Calculated properties

Formula; Symmetry; Method; Result; measured
ordered Cs₀.₇₅Rb₀.₂₅Au; Pmmm; HSE06 hybrid DFT; "calculated least direct gap 0.97 eV; calculated band gap with spin-orbit coupling 0.80 eV; calculated least direct gap with spin-orbit coupling 0.94 eV"; -
Au(NO₂)(NO₃)₄; P2₁/c; HSE06 hybrid DFT; "calculated least direct gap 3.79 eV; calculated band gap with spin-orbit coupling 3.80 eV; calculated least direct gap with spin-orbit coupling 3.82 eV"; -
(H₃O)ClO₄; P2₁/c; HSE06 hybrid DFT; "calculated least direct gap 7.95 eV; calculated band gap with spin-orbit coupling 7.95 eV"; -
Li₃AlSiO₅; Pna2₁; HSE06 hybrid DFT; "calculated least direct gap 6.98 eV; calculated band gap with spin-orbit coupling 6.79 eV"; -
C₁₄H₁₁ClO₂; P-1; HSE06 hybrid DFT; "calculated least direct gap 3.28 eV; calculated band gap with spin-orbit coupling 3.27 eV"; -
CuHfF6; C2/m; r2SCAN+U; "calculated least direct gap 3.05 eV; calculated band gap with spin-orbit coupling 3.05 eV"; -
HfPtSi; F-43m; HSE06 hybrid DFT; "calculated least direct gap 2.81 eV; calculated band gap with spin-orbit coupling 1.56 eV; calculated least direct gap with spin-orbit coupling 2.88 eV"; -
Pb₂O₃; Pnma; HSE06 hybrid DFT; "calculated least direct gap 1.23 eV; calculated band gap with spin-orbit coupling 1.11 eV; calculated least direct gap with spin-orbit coupling 1.22 eV"; -
SrAl₂Se₄; Cccm; GW (G₀W₀@r2SCAN); "calculated least direct gap 4.83 eV; quasiparticle weight at valence top 0.79; quasiparticle weight at conduction bottom 0.82; calculated band gap with spin-orbit coupling 4.75 eV; calculated least direct gap with spin-orbit coupling 4.75 eV"; -
Ce(TeO₃)₂; P2₁/c; r2SCAN meta-GGA; "calculated least direct gap 1.58 eV; calculated band gap with spin-orbit coupling 1.46 eV"; -
Sr₂CaBiN; P4/mmm; GW (G₀W₀@r2SCAN); "calculated least direct gap 0.88 eV; quasiparticle weight at valence top 0.72; quasiparticle weight at conduction bottom 0.76; calculated band gap with spin-orbit coupling 0.57 eV; calculated least direct gap with spin-orbit coupling 0.57 eV"; -
CsCeHgS₃; Cmcm; r2SCAN+rVV10; "calculated least direct gap 0.63 eV; calculated band gap with spin-orbit coupling 0.53 eV"; -
Cs2SnP2Se6; P21/c; r2SCAN+rVV10; "calculated least direct gap 2.21 eV; calculated band gap with spin-orbit coupling 2.20 eV"; band gap = 2.06 eV (monoclinic)
LiMnO₄·3H₂O; P6₃mc; GW (G₀W₀@r2SCAN); "calculated least direct gap 4.90 eV; quasiparticle weight at valence top 0.72; quasiparticle weight at conduction bottom 0.73"; -
CsLi2Cl3; Pbcn; HSE06 hybrid DFT; "calculated least direct gap 6.89 eV; calculated band gap with spin-orbit coupling 6.88 eV"; -
Cd(SH)Br; P6₃mc; HSE06 hybrid DFT; "calculated least direct gap 3.69 eV; calculated band gap with spin-orbit coupling 3.62 eV"; -
K3PuSi2O7; Cmcm; HSE06 hybrid DFT; calculated least direct gap 2.82 eV; -
La₂ThSe₅; Pnma; HSE06 hybrid DFT; "calculated least direct gap 1.79 eV; calculated band gap with spin-orbit coupling 1.63 eV; calculated least direct gap with spin-orbit coupling 1.63 eV"; -
RhBr3; C2/m; HSE06 hybrid DFT; "calculated least direct gap 2.64 eV; calculated band gap with spin-orbit coupling 2.50 eV"; -
K₃CuCl₅; Ibam; HSE06 hybrid DFT; calculated least direct gap 2.27 eV; -
FrRb₃I₄; Cmmm; r2SCAN+rVV10; "calculated least direct gap 4.26 eV; calculated band gap with spin-orbit coupling 3.93 eV; calculated least direct gap with spin-orbit coupling 3.93 eV"; -
FrTl₃Br₄; Cmmm; HSE06 hybrid DFT; "calculated least direct gap 3.39 eV; calculated band gap with spin-orbit coupling 3.01 eV; calculated least direct gap with spin-orbit coupling 3.04 eV"; -
garnet-type Ca₃Zn₃Te₂O₁₂; -; HSE06 hybrid DFT; "calculated least direct gap 4.23 eV; calculated band gap with spin-orbit coupling 4.24 eV; calculated least direct gap with spin-orbit coupling 4.24 eV"; -
TiNiIrAl; F-43m; HSE06 hybrid DFT; calculated least direct gap 1.37 eV; -